DFT results

According to r2SCAN, Cu2B2SeS3(11-1) surface (space group C2) has a surface formation energy of 0.32 J m⁻².

At the r2SCAN level, Ho3VO6(21-31) surface (space group R-3) shows a surface formation energy of 1.36 J m⁻².

According to r2SCAN, LiIrF6(01-12) surface (space group R-3) has a surface formation energy of 0.12 J m⁻².

According to r2SCAN, ThCr2Si2-type LaCo2P2(102) surface has a surface formation energy of 1.28 J m⁻².

According to r2SCAN, Zr4CuP(001) surface (space group P4/mcc) has a surface formation energy of 1.76 J m⁻².

According to r2SCAN, perovskite lanthanum tungsten nitride(10-14) surface has a surface formation energy of 1.54 J m⁻².

According to r2SCAN+rVV10, In5GeSb3Te(03-1) surface (space group P1) has a surface formation energy of 0.57 J m⁻².

At the r2SCAN level, Ti3Sn7O20(110) surface (space group Cmmm) shows a surface formation energy of 1.27 J m⁻².